DFT results

MgAuSb (space group F-43m); TM; volume 22.2 Å³ per atom